First-principles data

formula	space group	theory	result
CsCu3O2	P-3m1	DFT-r2SCAN	mean on-site interatomic force constant (IFC) for Cs 21 N/m; mean on-site interatomic force constant (IFC) for Cu 198 N/m; mean on-site interatomic force constant (IFC) for O 225 N/m
Al2(HPO3)3	P6_3/m	DFT-r2SCAN	mean on-site interatomic force constant (IFC) for Al 329 N/m; mean on-site interatomic force constant (IFC) for H 163 N/m; mean on-site interatomic force constant (IFC) for P 1025 N/m; mean on-site interatomic force constant (IFC) for O 394 N/m
LiSr2Be(B2O5)(BO3)	P2_1/c	DFT-r2SCAN	mean on-site interatomic force constant (IFC) for Li 87 N/m; mean on-site interatomic force constant (IFC) for Sr 115 N/m; mean on-site interatomic force constant (IFC) for Be 275 N/m; mean on-site interatomic force constant (IFC) for B 647 N/m; mean on-site interatomic force constant (IFC) for O 351 N/m
CaMg2Sb2	P-3m1	r2SCAN+rVV10	mean on-site interatomic force constant (IFC) for Ca 53 N/m; mean on-site interatomic force constant (IFC) for Mg 73 N/m; mean on-site interatomic force constant (IFC) for Sb 100 N/m
half-Heusler LiGaSi	-	DFT-r2SCAN	mean on-site interatomic force constant (IFC) for Li 44 N/m; mean on-site interatomic force constant (IFC) for Ga 146 N/m; mean on-site interatomic force constant (IFC) for Si 139 N/m
Ag2TiSnS4	Pmn2_1	DFT-r2SCAN	mean on-site interatomic force constant (IFC) for Ag 39 N/m; mean on-site interatomic force constant (IFC) for Ti 261 N/m; mean on-site interatomic force constant (IFC) for Sn 70 N/m; mean on-site interatomic force constant (IFC) for S 110 N/m
spinel ZnCo2S4	-	DFT-r2SCAN	mean on-site interatomic force constant (IFC) for Zn 114 N/m; mean on-site interatomic force constant (IFC) for Co 270 N/m; mean on-site interatomic force constant (IFC) for S 194 N/m
pyrite PtP2	-	DFT-r2SCAN	mean on-site interatomic force constant (IFC) for Pt 332 N/m; mean on-site interatomic force constant (IFC) for P 271 N/m